Q: What does GGA-PBE give for Ga₂NAs in #156?
A: The DOS near E_F (about ±0.2 eV) is 0.131 states/eV per atom.

Task: estimate the vdW-DF-C09 result for W3MoO12 in P4mm.
Answer: volume 14 A^3/atom